| Compound | Space group | Case | Method | Remark | Result |
|---|---|---|---|---|---|
| product complex of the gas-phase ligand exchange Ir(acac)3 + BH3 → IrH(acac)2 + BH2OC(CH3)(CHC(CH3)(O)) | - | singlet; acac: acetylacetonate | r²SCAN-D4//ωB97X-D3(BJ) | not checked against measurements | ΔH_298 with respect to the isolated reactants -135.0 kJ mol⁻¹ |
| Mg solute diffusion in the bcc Mo lattice | - | - | GGA-PBEsol | the same calculation in r2SCAN missed its lab check | overall diffusion activation energy (migration plus any defect formation) 4.15 eV |
| HfO₂(1̄11) (monoclinic, hydroxylated, 2.3 terminal OH nm⁻² + 2.3 bridging OH nm⁻²) | - | O atom (in C8H10O2Ru; bonded to C) of the adsorbed product of the step Ru(dmbd)(CO)3 → Ru(dmbd)(CO)2* + CO (dmbd = 2,3-dimethylbutadiene), adsorbate coverage of 0.76 per nm² | PBEsol ΔSCF on r²SCAN+rVV10 geometries | not checked against measurements; the product may have lower forms | core-level O 1s binding-energy shift (relative to O bonded to C in gaseous Ru(dmbd)(CO)3) -1.07 eV |
| amorphous indium gallium zinc oxide with an atomic ratio of In:Ga:Zn = 2:1:2 | - | O atom (bonded to 1 In, 1 Ga and 2 Zn; 3.41 Å from the defect) at an O vacancy with one H 2.3 Å away (charge -1; as H on metal; the missing O was bonded to 2 In and 1 Zn; the metals nearest to the vacant site are In at 1.6 Å, In at 1.8 Å, Zn at 2.3 Å, Zn at 2.8 Å and Zn at 3.3 Å) | LAK on r²SCAN geometries | such values missed their lab check; a learned potential made the glass; metals trap two of the electrons, and in HSE06 such forms are almost never as stable as charge +1 | oxygen-17 quadrupolar coupling C_Q -1.58 MHz |
| alpha-Al2O3 | R-3c | interstitial Al, charge +1, C3 symmetry, atom: the defect's Al, with 6 O and 2 Al as neighbours | PBEsol at r²SCAN's lattice | - | largest wavenumber from the one-atom partial Hessian (rest of the lattice frozen) 581 1/cm |
| bulk AlP (F-43m) in which 1.56% of the phosphorus sites are occupied by carbon (impurity density 3.8×10²⁰ cm⁻³) | - | neutral dopants on a regular lattice, r2SCAN cell of the dopant-free crystal, SOC off | TASK on r²SCAN geometries | not checked against measurements | dopant scattering strength for holes 0.12 eV from the band edge at scattering vector 0.50 Å⁻¹, as rms matrix element times cell volume 11 eV Å³ |
| aqueous conversion of [Hg(SO4)(OH)(H2O)2]⁻ (distorted seesaw, singlet, ligand bound by 1 sulfuryl O) to [Hg(SO4)(OH)]⁻ (linear, singlet, ligand bound by 1 sulfuryl O) | - | balanced by liquid water; ligand, in any protonation state: sulfate | ωB97M-V/SMD//B3LYP-D4 with no outer waters | not checked against measurements | standard Gibbs energy change at 25 °C -8.7 kJ mol⁻¹ |
| SiO₂(101) (α-cristobalite, 4.9 single silanols/nm²) | - | band of the O-H stretch of hydrogen-bonded OH bonded to Ge (one mode per cell) at the reacting site after the step Ge-O-H* + HfCl4 → Ge-O-HfCl3* + HCl (earlier: GeCl4 binds at O-H and loses Cl as HCl, then H2O replaces the grafted group's Cl with OH, releasing HCl (three times)), in-plane cell area of 1.6 nm² | rev-vdW-DF2 | the product may have lower forms | average bond length for the stretching mode 1.003 angstrom |
| Ta2C | P-3m1 | Au on C's site | optB86b-vdW on r²SCAN geometries | not checked against measurements | heat of solution of gold (references: bulk Au, diamond-phase carbon) 7.95 eV |
| the reaction AlCl3* → AlCl2* + Cl* on Al-terminated RuAl(100) precovered with 1.9 dmbd per nm² | - | 1.61 nm² cell, dmbd: 2,3-dimethylbutadiene | r²SCAN+rVV10//rev-vdW-DF2 | the same calculation in rev-vdW-DF2 missed its lab check on clean surfaces' barriers; the saddle has no imaginary mode on a rigid slab; the layer rearranges into a higher form than its reference, and a lower one may exist; the clean surface's cell may differ in width; the clean surface's value is doubtful | ΔΔE_TS (covered − clean, each vs. gas phase) 0.50 eV |
| AlN (aluminium nitride) | P6₃mc | decohesion at a (101̄0) layer of calcium atoms substituting for aluminum, WZ phase, Ca coverage of the plane 1.62 nm⁻² = 1 per 4 primitive surface cells, cell charge q = 0, interlayer distance at the cut 1.79 Å, both surfaces Al–N terminated | r²SCAN | on a k-mesh that may miss the band edges | calculated Eg with the two halves rigidly pulled apart by 0.25 Å 0.00 eV; calculated Eg with the two halves rigidly pulled apart by 0.45 Å 0.00 eV; calculated Eg with the two halves rigidly pulled apart by 0.65 Å 0.00 eV; calculated Eg with the two halves rigidly pulled apart by 0.9 Å 0.05 eV; calculated Eg with the two halves rigidly pulled apart by 1.4 Å 0.14 eV; calculated Eg with the two halves rigidly pulled apart by 2.2 Å 0.24 eV |
| COOH adsorbed on Ru(0001) precovered with 9.8 O per nm² | - | 1.02 nm² cell | rev-vdW-DF2 | - | shortest interfacial O–Ru bond, adsorbate O to surface Ru 2.13 angstrom; shortest interfacial C–Ru bond, adsorbate C to surface Ru 2.05 angstrom; longest intra-adsorbate O-C bond length 1.32 angstrom; O–H bond distance in the adsorbate 0.98 angstrom |